DD-PBE0 on HSE06 geometries run on diamond cubic silicon [Fd-3m], (Fe_i–H_i) defect complex, charge +2, spin 3/2, about Cs symmetry, nucleus: H with 2 Si at 1.59 to 1.60 Å, part of the defect, 3.39 Å from the atom with the most spin finished: isotropic component of the ¹H hyperfine tensor = -0.01 MHz, T(¹H) (A∥ = A_iso + 2T) = 1.50 MHz, local spin population from Voronoi analysis = 0.004 electrons
DD-PBE0 on HSE06 geometries run on disilicon dinitride oxide [Cmc2_1], (H_i–H_i) defect complex, charge +1, spin 1/2, about C1 symmetry, nucleus: H with 1 H at 1.52 Å, part of the defect and with the most spin (remark: this charge is never the stable one) finished: isotropic component of the ¹H hyperfine tensor = 1368 MHz, T(¹H) (A∥ = A_iso + 2T) = 3.94 MHz, local spin population from Voronoi analysis = 0.759 electrons
r2SCAN on HSE06 geometries run on 4H-SiC [P63mc], P on C's site next to interstitial H, 4H polytype, charge +1, spin 1/2, on the hexagonal site of C, about Cs symmetry, nucleus: H with 1 P at 1.72 Å and 1 Si at 1.95 Å, part of the defect and with the most spin (remark: this charge is never the stable one) finished: isotropic component of the ¹H hyperfine tensor = 810 MHz, T(¹H) (A∥ = A_iso + 2T) = 2.35 MHz, local spin population from Voronoi analysis = 0.364 electrons
r2SCAN on HSE06 geometries run on baddeleyite-type hafnium oxide, (N_O–H_i) defect complex, charge -1, spin 1/2, on the O site with 3 Hf at a mean 2.08 Å, about C1 symmetry, nucleus: H with 1 N at 1.03 Å and 2 Hf at 2.39 to 2.48 Å, part of the defect, 2.39 Å from the atom with the most spin (remark: this charge is never the stable one) finished: isotropic component of the ¹H hyperfine tensor = 6.48 MHz, T(¹H) (A∥ = A_iso + 2T) = 1.66 MHz, local spin population from Voronoi analysis = 0.010 electrons